First-principles data

formula, method, remark, static k value
a-(ZnO)0.41(MgO)0.3(GeO2)0.19(SnO2)0.1, r2SCAN, a learned potential made the glass, 10.6
a-(La2O3)0.276(HfO2)0.507(Al2O3)0.216, r2SCAN, a learned potential made the glass, 18.6
amorphous Ti44Al37Ta19 oxide, r2SCAN, a learned potential made the glass, 17.9
amorphous Hf76Al16Ti8 oxide, r2SCAN, a learned potential made the glass, 18.0
a-Si0.82Al0.18O0.505N0.937, r2SCAN, a learned potential made the glass, 7.77
amorphous B49Si28Zr23 oxynitride with 7% N, r2SCAN, a learned potential made the glass, 6.56
a-(ZnO)0.726(Ga2O3)0.274, r2SCAN, a learned potential made the glass, 11.8
a-Si0.56Zr0.24Al0.2O0.76N0.76, r2SCAN, a learned potential made the glass, 11.5
a-(SnO2)0.5(ZnO)0.337(Ga2O3)0.163, r2SCAN, a learned potential made the glass, 13.1
a-Hf0.51Sc0.25La0.24O1.552N0.135, r2SCAN, a learned potential made the glass, 21.5
a-(GeO2)0.448(Ta2O5)0.149(TeO2)0.402, r2SCAN, a learned potential made the glass, 14.0
"a-HfO2–TiO2–SiO2 (86 mol% HfO2, 9 mol% TiO2, 5 mol% SiO2)", r2SCAN, a learned potential made the glass, 18.7
a-(Al2O3)0.345(MgO)0.317(HfO2)0.303(Nb2O5)0.034, r2SCAN, a learned potential made the glass, 11.9
a-(SnO2)0.74(SiO2)0.26, r2SCAN, a learned potential made the glass, 11.9
a-Ge23Sb12Se65 (at.%), r2SCAN, a learned potential made the glass, 10.5
amorphous Sn75Ga25 oxide, r2SCAN, a learned potential made the glass, 14.3
amorphous Hf82Al13Y5 oxynitride with 20% N, r2SCAN, a learned potential made the glass, 20.1
a-Si0.59B0.24Zr0.17O0.863N0.678, r2SCAN, a learned potential made the glass, 8.17
a-Si35Te48Se17 (at.%), r2SCAN, a learned potential made the glass, 8.83
a-(SiO2)0.795(Al2O3)0.145(B2O3)0.06, r2SCAN, a learned potential made the glass, 4.42
amorphous B55Al45 oxide, r2SCAN, a learned potential made the glass, 5.60
a-(HfO2)0.773(ZrO2)0.196(Al2O3)0.031, r2SCAN, a learned potential made the glass, 19.5
a-(SiO2)0.663(MgO)0.301(Al2O3)0.036, r2SCAN, a learned potential made the glass, 5.86
a-(Ta2O5)0.681(BaO)0.319, r2SCAN, a learned potential made the glass, 18.2